{"formula": "In₆N₂P₃Sb", "sg": "Pm", "case": "Si dopant on a P site (site 2 of 3), 1-in-6 replacement", "xc": "DFT (PBEsol)", "substitution energy [eV]": 1.5}
{"formula": "HfNi2Si2", "sg": "I4/mmm", "case": "Bi substituting for Ni, 1 in 10", "xc": "DFT (PBEsol)", "substitution energy [eV]": 5.7}
{"formula": "K₂Sc₂As₂O", "sg": "I4/mmm", "case": "Ba dopant on a K site, 1-in-10 replacement", "xc": "DFT (r2SCAN)", "substitution energy [eV]": -1.2}
{"formula": "xifengite (Fe₅Si₃)", "case": "Ga dopant on a Fe site (15-fold site), 1-in-20 replacement", "xc": "DFT (r2SCAN)", "substitution energy [eV]": 1.1}
{"formula": "L10 VIr", "case": "Si dopant on an Ir site, 1-in-16 replacement", "xc": "PET-OMat-S (machine-learned potential)", "substitution energy [eV]": -0.1}
{"formula": "GeSb₄S₇", "sg": "P3̄m1", "case": "Cu dopant on a Ge site, 1-in-4 replacement", "xc": "rev-vdW-DF2", "remark": "doubtful", "substitution energy [eV]": 0.7}
{"formula": "LaYSeS", "sg": "R3m", "case": "Hf dopant on an Y site, 1-in-7 replacement", "xc": "DFT (PBEsol)", "substitution energy [eV]": 1.9}
{"formula": "SiO₂", "sg": "P1̄", "case": "Pb dopant on a Si site (site 2 of 2), 1-in-12 replacement", "xc": "PET-OMat-S (machine-learned potential)", "substitution energy [eV]": 7.5}
{"formula": "CaPtSi", "sg": "P2₁3", "case": "Ga dopant on a Si site, 1-in-16 replacement", "xc": "r2SCAN+SOC", "remark": "doubtful", "substitution energy [eV]": 0.5}
{"formula": "Ti8C5", "sg": "R-3m", "case": "Rh substituting for Ti (3-fold site), 1 in 16", "xc": "r2SCAN+SOC", "substitution energy [eV]": 1.1}
{"formula": "AgCuCdGeSe4", "sg": "I-4", "case": "Zn substituting for Ag, 1 in 4", "xc": "DFT (PBEsol)", "substitution energy [eV]": -0.4}
{"formula": "Rb2MgMnF6", "sg": "Fm-3m", "case": "In substituting for Mg, 1 in 4", "xc": "DFT (PBEsol)", "substitution energy [eV]": 5.1}